B3LYP predicts that MgPb2Se3 [P-3m1] (+2.4% biaxial strain in the (0001) plane, other dimensions held) has a computed VBM–CBM gap of 1.54 eV. mBEEF gives RuPdNi2Si8 [P4/mmm] a computed VBM–CBM gap of 0.00 eV.